Calculated properties

We ran rev-vdW-DF2 on an adlayer of AlCl on Al/Ru-terminated RuAl(110) (1.01 nm² cell) and found that its work function at an adsorbate density of 9.9 nm⁻² is 5.43 eV, its average Bader charge per adsorbate at a coverage of 9.9 nm⁻² is 1.00 e, its work function at an adsorbate density of 10.9 nm⁻² is 5.43 eV, its average Bader charge per adsorbate at a coverage of 10.9 nm⁻² is 0.97 e, its work function at an adsorbate density of 11.8 nm⁻² is 4.70 eV and its average Bader charge per adsorbate at a coverage of 11.8 nm⁻² is 0.93 e.